DFT results

tantalum(IV) sulfide (TaS2), isolated sheet, +1.2% uniaxial strain in its plane, at right angles to a shortest lattice vector by WC => average DOS within approximately ±0.2 eV of the Fermi level 0.786 states/eV per atom